cubic Ni₂BeSi [Fm-3m, no. 225], compare: mixture by BEEF-vdW → formation energy calculated with the BEEF-vdW functional -0.487 eV atom⁻¹, BEEF-vdW ensemble standard deviation of the formation energy 0.130 eV atom⁻¹, spread of ΔE = E − E(competing-phase mixture) 28 meV atom⁻¹, ensemble fraction with E < E(competing-phase mixture) 84 %